Calculated properties

Q: What does harmonic transition-state theory on r2SCAN+rVV10//rev-vdW-DF2 give for CH₂CH(CH₂)O(ads) → CH₂CHCH₂(ads) + O(ads) on the Ir(100) surface (remark: the same calculation in rev-vdW-DF2 missed its lab check on barriers)?
A: The base-10 logarithm of the forward reaction rate constant in s⁻¹ at 200 °C is 6.7, the base-10 logarithm of the forward reaction rate constant in s⁻¹ at 300 °C is 7.9, the base-10 logarithm of the forward reaction rate constant in s⁻¹ at 400 °C is 8.8 and the log10 of the backward rate constant in site⁻¹ s⁻¹ at 300 °C and unit coverages is 4.6.

Task: estimate the harmonic transition-state theory on rev-vdW-DF2 result for the reaction Si2H6* → 2 SiH3* on Ru(10-15) precovered with 2.4 Me-amd per nm² (1.69 nm² cell, Me-amd: N,N'-dimethylacetamidinate) (remark: this method missed its lab check on clean surfaces' barriers; an adsorbate has partly split; an adsorbed state may be short-lived; it may split as it lands; the barrier may be far too high, as the path may not begin at the reactant's lowest pose; only an estimate, as no saddle converged).
Answer: base-10 logarithm of the forward reaction rate constant in s⁻¹ at 200 °C 6.6, base-10 logarithm of the forward reaction rate constant in s⁻¹ at 300 °C 7.7 and base-10 logarithm of the forward reaction rate constant in s⁻¹ at 400 °C 8.4